Computed values

According to rev-vdW-DF2, Cl adatom added to Al/Rh-terminated RhAl(110) precovered with Cl at 6.9 nm⁻² (supercell area of 1.01 nm²) has a net QTAIM charge on the adsorbate of -0.66 e, a change in surface work function after adsorption of 0.11 eV and a harmonic ν_max of the adsorbate of 237 1/cm.

At the rev-vdW-DF2 level, CF3C(O)CC(CF3)O/Rh(100) shows a net QTAIM charge on the adsorbate of -1.18 e, a work function change upon adsorption at one adsorbate per 1.82 nm² of 0.30 eV and a harmonic ν_max of the adsorbate of 1477 1/cm.

At the rev-vdW-DF2 level, H2O adsorbed on the Ru(10-15) surface precovered with 5.9 × 10^14 C2H5/cm² (supercell area of 1.35 nm²) (remark: the layer has a lower arrangement that the search missed; the search may have missed a lower arrangement of the layer) shows a net QTAIM charge on the adsorbate of -0.06 e, a change in surface work function after adsorption of 0.05 eV and a harmonic ν_max of the adsorbate of 3695 1/cm.

According to r²SCAN+rVV10, GaEt3 adsorbed on α-cristobalite SiO2(101) with 4.9 F per nm² (non-dissociative adsorption, θ = 0.61 nm⁻²) has a net atoms-in-molecules (Bader) charge on the adsorbate of 0.02 e and a vacuum energy level shift on adsorption of -0.01 eV.

According to rev-vdW-DF2, adsorbed MoOF4 on Mo(110) with preadsorbed B at 23.2 atoms/nm² (supercell area of 1.12 nm²) has a net QTAIM charge on the adsorbate of -0.62 e and a change in surface work function after adsorption of 0.13 eV.

According to r²SCAN+rVV10, SiH3(NMe2) adsorbed on bare tetragonal SrTiO3(001), TiO2-ended (coverage 0.83 per nm², intact) (remark: the real surface's reconstruction is left out) has a net atoms-in-molecules (Bader) charge on the adsorbate of 0.29 e and a vacuum energy level shift on adsorption of -0.04 eV.

According to rev-vdW-DF2, Ir(CH2CHCHCH)/Ir(100) has a net QTAIM charge on the adsorbate of -0.19 e, a work function change upon adsorption at one adsorbate per 1.19 nm² of -0.91 eV and a harmonic ν_max of the adsorbate of 3069 1/cm.

At the r²SCAN+rVV10 level, MoCl5 adsorbed on a bare GaN(10-10) slab (non-dissociative adsorption, θ = 1.01 nm⁻²) (remark: partly dissociated, with a bond stretched by over 18%; at best metastable, as a reacted form is lower in r2SCAN+rVV10) shows a net atoms-in-molecules (Bader) charge on the adsorbate of -0.84 e, a vacuum energy level shift on adsorption of 0.97 eV and a magnitude of the net Hirshfeld spin moment on the adsorbate of 1.78 Bohr magnetons.

According to rev-vdW-DF2, CH3CNCH2 adsorbed on the NiSi (010) facet terminated by nickel and silicon (b axis shortest, c axis longest) has a net QTAIM charge on the adsorbate of -1.66 e, a work function change upon adsorption at one adsorbate per 1.16 nm² of -0.61 eV and a harmonic ν_max of the adsorbate of 3026 1/cm.

According to rev-vdW-DF2, AlH(CH3O) on the Al-terminated (110) surface of D0₂₃ ZrAl3 has a net QTAIM charge on the adsorbate of -0.53 e, a work function change upon adsorption at one adsorbate per 1.47 nm² of -0.13 eV and a harmonic ν_max of the adsorbate of 3023 1/cm.

According to rev-vdW-DF2, Si2Cl6 adsorbed on (100)-oriented, Co/Si-terminated CoSi after prior adsorption of 3.4 PF3 per nm² (supercell area of 1.17 nm²) has a net QTAIM charge on the adsorbate of -0.60 e, a change in surface work function after adsorption of 0.36 eV and a harmonic ν_max of the adsorbate of 560 1/cm.

At the rev-vdW-DF2 level, SiClN(CH3)2 adsorbed on Sc/Si-terminated ScSi(010) (axes c < a < b) (remark: some starts fell apart, so it may be short-lived) shows a net QTAIM charge on the adsorbate of -1.11 e, a work function change upon adsorption at one adsorbate per 1.16 nm² of 0.84 eV and a harmonic ν_max of the adsorbate of 2961 1/cm.

According to r²SCAN+rVV10, MgCp2 adsorbed on bare RuAl(110) (non-dissociative adsorption, θ = 1.00 nm⁻²) (remark: partly dissociated, with a bond stretched by over 18%; at best metastable, as a reacted form is lower in r2SCAN+rVV10) has a net atoms-in-molecules (Bader) charge on the adsorbate of 0.37 e and a Φ(with adsorbate) − Φ(without adsorbate) of -0.89 eV.

According to r²SCAN+rVV10, HfCp(NMe2)3 adsorbed on bare β-Mo2N(001) (non-dissociative adsorption, θ = 0.69 nm⁻²) (remark: partly dissociated, with a bond stretched by over 18%; the surface is metastable, as it has a lower form) has a net atoms-in-molecules (Bader) charge on the adsorbate of -1.10 e and a Φ(with adsorbate) − Φ(without adsorbate) of -0.71 eV.